Simulation summary

Task: estimate the DFT (r2SCAN) result for a neutral vacant W site in WNb2 [P-3m1] (under +1% of biaxial strain in the (0001) plane ({111} on the underlying cubic axes), 27-atom cell, W-rich) (remark: doubtful: it includes the strain energy of another functional's geometry).
Answer: E_f 4.0 eV

Task: estimate the DFT-PBEsol result for a neutral Ga self-interstitial in Ga3AlP4 [Pmm2] (32-atom cell, from the pure elements).
Answer: E_f 3.4 eV

Q: What does MACE-MPA-0 (machine-learned potential) give for neutral Cu in an interstitial position in GeSi9 [Cm] (30-atom cell, Si-rich)?
A: The E_f is 1.2 eV.

Q: What does DFT-PBE give for a neutral vacant Mg site (site 2 of 2) in MgZnO2 [R3m] (32-atom cell, from the pure elements)?
A: The E_f is 7.9 eV.

Task: estimate the DFT (r2SCAN) result for a neutral vacant Ta site (site 1 of 4) in Ta3CN2 [Pmm2] (24-atom cell, from the pure elements).
Answer: E_f 5.7 eV

Task: estimate the r²SCAN+D3(BJ) result for a neutral vacant Se site (next to 2 Sn and 1 Ti) in TiSnSe2Te2 [Pm] (24-atom cell, from the pure elements).
Answer: E_f 1.5 eV

Task: estimate the PET-OMAD-S (machine-learned potential) result for a neutral Mo-on-Pt antisite defect (site 2 of 4) in TaMoPt4Si6 [Pm] (24-atom cell, from the pure elements).
Answer: E_f 1.8 eV

Q: What does DFT (LDA) give for a neutral vacant Ga site (site 2 of 2) in Ga2AlN3 [P6_3mc] (36-atom cell, from the pure elements) (remark: doubtful: it includes the strain energy of another functional's geometry)?
A: The E_f is 8.1 eV.

Task: estimate the DFT (r2SCAN) result for a neutral Sc vacancy in LaSc2S4I [P4/mmm] (32-atom cell, from the pure elements).
Answer: E_f 8.2 eV

Q: What does DFT (r2SCAN) give for a neutral Ba-on-Mo antisite defect in cubic perovskite BaMoO3 [Pm-3m] (35-atom cell, from the pure elements)?
A: The E_f is 1.8 eV.

Q: What does DFT-PBE give for a neutral Y-on-Ga antisite in YScGaN3 [P3m1] (24-atom cell, from the pure elements)?
A: The E_f is -2.6 eV.

Q: What does WC give for a neutral Sn-on-Ti antisite defect in Ba2TiSnO6 [Amm2] (40-atom cell, from the pure elements) (remark: doubtful: it includes the strain energy of another functional's geometry)?
A: The E_f is 5.4 eV.

Q: What does DFT (LDA) give for a neutral vacant N site (site 6 of 8) in Ge2SiN4 [Pm] (28-atom cell, from the pure elements) (remark: doubtful: it includes the strain energy of another functional's geometry)?
A: The E_f is 3.4 eV.

Q: What does DFT-PBE give for a neutral vacant Nb site in NbSF2 [P4/mmm] (32-atom cell, from the pure elements)?
A: The E_f is 0.8 eV.

Q: What does PET-OMat-S (machine-learned potential) give for a neutral vacant Ti site in NbTiS4 [P-6m2] (24-atom cell, from the pure elements) (remark: doubtful: it includes the strain energy of another functional's geometry)?
A: The E_f is 5.3 eV.

Task: estimate the AM05 result for a neutral O interstitial in Ta3SbO10 [Pm] (28-atom cell, from the pure elements) (remark: doubtful: it includes the strain energy of another functional's geometry).
Answer: E_f 1.1 eV

Q: What does PET-OMat-S (machine-learned potential) give for a neutral Si vacancy in LaFeSi [P4/nmm] (24-atom cell, from the pure elements)?
A: The E_f is 3.7 eV.

Q: What does SevenNet-l3i5 (machine-learned potential) give for a neutral Co-on-Ag antisite defect (next to 6 Ag, 3 Al and 3 Co) in CoAg2Al3 [P3m1] (24-atom cell, from the pure elements)?
A: The E_f is -0.4 eV.

Q: What does SevenNet-0 (machine-learned potential) give for neutral Cu in an interstitial position in HfTiO4 [Pmc2_1] (24-atom cell, from the pure elements) (remark: doubtful)?
A: The E_f is 2.0 eV.

Q: What does MACE-MPA-0 (machine-learned potential) give for a neutral vacant Cu site in Cu2CdSnO4 [P312] (24-atom cell, from the pure elements)?
A: The E_f is 0.9 eV.

Task: estimate the PET-MAD-S 1.6 (machine-learned potential) result for a neutral vacant W site in WTiN2 [P-3m1] (36-atom cell, from the pure elements).
Answer: E_f -0.1 eV

Q: What does r²SCAN+rVV10 give for a neutral Ca vacancy in calcite CaCO3 [R-3c] (40-atom cell, from the pure elements) (remark: doubtful: it includes the strain energy of another functional's geometry)?
A: The E_f is 11.0 eV.

Task: estimate the PET-OMAD-S (machine-learned potential) result for a neutral vacant Ga site in Li4Au2GaAs [R3m] (32-atom cell, from the pure elements).
Answer: E_f 1.5 eV

Q: What does DFT (LDA) give for a neutral Al-on-Sc antisite defect (site 2 of 2) in Sc2YAlO6 [Cm] (30-atom cell, from the pure elements) (remark: doubtful: it includes the strain energy of another functional's geometry)?
A: The E_f is 1.8 eV.